DFT results

When Hf(NH2)Br4* dissociation into HfBr4* and NH2* on the Hf/N-terminated HfN(100) surface is calculated with RPBE//rev-vdW-DF2, the activation energy from the adsorbed reactant is 1.10 eV. When the reaction Ir(cod)(Cp)* → Ir(cod)* + (Cp)* on Ir(211) (cod: 1,5-cyclooctadiene) is calculated with r²SCAN+rVV10//rev-vdW-DF2 (remark: the same calculation in rev-vdW-DF2 missed its lab check; an adsorbate's ring lies on the surface, and has nearly left its metal; the path may rise further; only an estimate, as no saddle converged), the activation energy from the adsorbed reactant is 1.43 eV. We ran r²SCAN+rVV10//rev-vdW-DF2 on the reaction Co(acac)2* → Co(CH3C(O)CHC(CH2)O)(acac)* + H* on Si-terminated CoSi2(111) precovered with 5.4 Cl per nm² (1.49 nm² cell, acac: acetylacetonate) (remark: the same calculation in rev-vdW-DF2 missed its lab check on clean surfaces' barriers; may be bound too weakly, as this method favours another spin) and found that its activation energy from the adsorbed reactant is 0.52 eV and its apparent activation energy relative to the gas-phase reactant is -1.33 eV. We ran r²SCAN+rVV10//rev-vdW-DF2 on the reaction NiCp(NO)* → Ni(NO)* + (Cp)* on Al/Ni-terminated NiAl(110) precovered with 4.3 C2H5 per nm² (slab area 0.94 × 10⁻¹⁴ cm² per cell) (remark: the same calculation in rev-vdW-DF2 missed its lab check on clean surfaces' barriers; the layer rearranges into a higher form than its reference, and a lower one may exist; a lower path may have been missed; only an estimate, as no saddle converged) and found that its activation energy from the adsorbed reactant is 2.50 eV and its apparent activation energy relative to the gas-phase reactant is 0.03 eV. When the reaction cyclo[CH2CH2CH2CH2CH2CH2CH2CH]* → cyclo[CH2CH2CH2CH2CH2CH2CHCH]* + H* on Al/Cu-terminated η2-CuAl(001) (axes b < c < a) is calculated with rev-vdW-DF2 (remark: this method missed its lab check), the activation energy from the adsorbed reactant is 1.04 eV. When the reaction SiCl2CH3* → CH3* + SiCl2* on Ni/Si-terminated NiSi(010) (axes b < a < c) is calculated with optB88-vdW//rev-vdW-DF2 (remark: the same calculation in rev-vdW-DF2 missed its lab check), the activation energy from the adsorbed reactant is 1.10 eV. When bond scission in adsorbed CHCCCH to give 2 CHC* on Rh(100) is calculated with rev-vdW-DF2 (remark: this method missed its lab check), the activation energy from the adsorbed reactant is 1.25 eV and the apparent activation energy relative to the gas-phase reactant is -3.78 eV. We ran r²SCAN+rVV10//rev-vdW-DF2 on the reaction Co(tmeda)Cl2* → Co(CH3N(CH2)CH2CH2N(CH3)CH3)Cl2* + H* on Co/Si-terminated CoSi(100) precovered with 6.4 Cl per nm² (1.56 nm² cell, tmeda: tetramethylethylenediamine) (remark: the same calculation in rev-vdW-DF2 missed its lab check on clean surfaces' barriers; the energy of spin polarization is rev-vdW-DF2's; the barrier may be too low, as DFT didn't follow the whole path; the slab's lower magnetic state isn't used; may be off by tenths of an eV, from the treatment of spin) and found that its activation energy from the adsorbed reactant is 1.66 eV. We ran r²SCAN+rVV10//rev-vdW-DF2 on the reaction Ru(cymene)(tmm)* → Ru(cyclo[C(CH(CH3)2)CHCHC(CH2)CHCH])(tmm)* + H* on Ru(0001) precovered with 7.5 CO per nm² (1.59 nm² cell, cymene: p-cymene, tmm: trimethylenemethane) (remark: the same calculation in rev-vdW-DF2 missed its lab check on clean surfaces' barriers) and found that its activation energy from the adsorbed reactant is 0.51 eV and its ΔΔE_TS (covered − clean, each vs. gas phase) is 0.21 eV. We ran RPBE//rev-vdW-DF2 on the reaction SiFI3* → SiI3* + F* on Si-terminated hexagonal MoSi2(10-11) (remark: the reactant is unbound in this method, so this means little) and found that its activation energy from the adsorbed reactant is 1.09 eV. We ran RPBE//rev-vdW-DF2 on *HCHO → *HCO + *H on Mo(110) predosed with bromine to 6.2 atoms nm⁻² (slab area 1.12 × 10⁻¹⁴ cm² per cell) and found that its activation energy from the adsorbed reactant is 0.33 eV, its Ea of the reverse step, with the products adsorbed apart as the reference is 0.90 eV and its ΔΔE_TS (covered − clean, each vs. gas phase) is 0.71 eV. When the dissociation Si2H6* → SiH3SiH2* + H* on the mixed Ru/Si-terminated RuSi(110) surface (CsCl structure) precovered with 2.1 tmm per nm² (0.97 nm² cell, tmm: trimethylenemethane) is calculated with rev-vdW-DF2 (remark: this method missed its lab check on clean surfaces' barriers; an adsorbate has partly split; it may split as it lands), the activation energy from the adsorbed reactant is 0.52 eV. We ran optB88-vdW//rev-vdW-DF2 on the reaction Ti(N(CH3)2)2Cl2* → Ti(CH3NCH2)(N(CH3)2)Cl2* + H* on Al-terminated γ-TiAl(110) precovered with 17.5 Al per nm² (1.37 nm² cell) (remark: the same calculation in rev-vdW-DF2 missed its lab check on clean surfaces' barriers; the barrier may be too high, as the path starts above the reactants' lowest state; the barrier may be too low, as DFT didn't follow the whole path) and found that its activation energy from the adsorbed reactant is 0.82 eV, its apparent activation energy relative to the gas-phase reactant is -0.82 eV and its ΔΔE_TS (covered − clean, each vs. gas phase) is 0.16 eV. We ran r²SCAN+rVV10//rev-vdW-DF2 on the surface step Si(CH3)(CHCH2)* → SiCHCH2* + CH3* on aluminum/copper-terminated θ-CuAl2(101) (remark: the same calculation in rev-vdW-DF2 missed its lab check; the surface itself rearranges) and found that its activation energy from the adsorbed reactant is 1.32 eV. When the reaction Sc(N(CH3)2)3* → Sc(CH3NCH2)(N(CH3)2)2* + H* on Sc/Si-terminated ScSi(010) (axes c < a < b) is calculated with rev-vdW-DF2 (remark: this method missed its lab check; the barrier may be too low, as DFT didn't follow the whole path), the activation energy from the adsorbed reactant is 0.78 eV and the apparent activation energy relative to the gas-phase reactant is -3.04 eV. When the fragmentation SiBrCH3(a) → CH3(a) + SiBr(a) on (210)-oriented HfSi with silicon termination (axis convention b < c < a) is calculated with RPBE//rev-vdW-DF2, the activation energy from the adsorbed reactant is 1.33 eV. When the reaction Ru(acac)2(CO)2* → Ru(acac)2(CO)* + CO* on Al/Ru-terminated RuAl(110) (acac: acetylacetonate) is calculated with rev-vdW-DF2 (remark: this method missed its lab check), the activation energy from the adsorbed reactant is 0.45 eV and the apparent activation energy relative to the gas-phase reactant is -2.66 eV. We ran rev-vdW-DF2 on the reaction TaCp2(NH)* → TaCp(NH)* + (Cp)* on N-terminated ε-TaN(10-11) (remark: this method missed its lab check; the barrier may be far too high, as the path may not begin at the reactant's lowest pose; an earlier saddle may be higher) and found that its activation energy from the adsorbed reactant is 0.80 eV. We ran RPBE//rev-vdW-DF2 on the reaction cyclo[CH2CH2CH2CHCH]* → cyclo[CH2CH2CHCHCH]* + H* on Pt(111) and found that its activation energy from the adsorbed reactant is 0.89 eV and its apparent activation energy relative to the gas-phase reactant is 0.51 eV. We ran RPBE//rev-vdW-DF2 on cyclo[CH(SiCl3)CHCHCHCH]* ⟶ cyclo[CH(SiCl2)CHCHCHCH]* + Cl* on Mo5Si3(110) with Si termination and found that its activation energy from the adsorbed reactant is 1.32 eV and its apparent activation energy relative to the gas-phase reactant is 1.03 eV. We ran optB88-vdW//rev-vdW-DF2 on the reaction Ti(N(CH3)2)3(Cp)* → Ti(N(CH3)2)3* + (Cp)* on Si-terminated C54-TiSi2(111) precovered with 2.8 (Cp) per nm² (slab area 1.82 × 10⁻¹⁴ cm² per cell) (remark: the same calculation in rev-vdW-DF2 missed its lab check on clean surfaces' barriers) and found that its activation energy from the adsorbed reactant is 2.57 eV and its apparent activation energy relative to the gas-phase reactant is 1.62 eV. We ran rev-vdW-DF2 on the reaction AlF* → Al* + F* on Al-terminated D023-ZrAl3(110) (remark: this method missed its lab check) and found that its activation energy from the adsorbed reactant is 0.27 eV and its apparent activation energy relative to the gas-phase reactant is -1.38 eV. We ran RPBE//rev-vdW-DF2 on H atom transfer from adsorbed CH3CH2C to the Al-terminated Ni2Al3(10-11) surface, leaving CH3CHC* and found that its activation energy from the adsorbed reactant is 1.19 eV.